Computed values

| Formula | Space group | Case | Method | Remark | Result |
|---|---|---|---|---|---|
| InNb6Ta | Pm-3 | Ge substitutional on In, substituted fraction x = 1/4 | DFT (r2SCAN) | - | substitution energy E_sub -1.1 eV |
| Co4Fe | P-3m1 | Ru substitutional on Fe, 25% Ru doping | DFT-PBEsol | doubtful: the cells may be in different spin or electronic states, so their differences needn't come from the stated change | density of states within about 0.4 eV of the Fermi energy 1.241 states/eV per atom; spin polarization near EF -18.39 %; total spin moment per cell 28.21 Bohr magnetons; maximum local spin moment 2.278 Bohr magnetons |
| HfNiY | P4/nmm | neutral vacancy on the Ni sublattice, 24-site supercell, all Δμ = 0 relative to the elemental phases | SevenNet-l3i5 (machine-learned potential) | doubtful: it relaxed to a cell whose proportions differ from the given one's by over 8% | E_f 1.9 eV |
| Fe3Ga12Ni | Amm2 | - | hybrid DFT (HSE06) | doubtful: it includes the strain energy of another functional's geometry | mixing enthalpy with respect to P42/mnm NiGa3 and P42/mnm FeGa3 -30.03 meV/atom |
| CoSnY | Pnma | Al substitutional on Co, substituted fraction x = 1/8 | DFT (r2SCAN) | - | density of states within about 0.4 eV of the Fermi energy 0.788 states/eV per atom |
| BiLa3Se2 | P-3m1 | (10-10)-oriented surface, film 7.6 angstroms in thickness | hybrid DFT (HSE06) | - | ionisation energy 3.0 eV |
| BiIn2Se4 | Imma | - | hybrid DFT (HSE06) | - | density of states within about 0.4 eV of the Fermi energy 0.224 states/eV per atom |
| AsNbO4 | P-1 | 2D sheet, 1 ML | DFT (LDA) | - | ionisation energy 6.6 eV |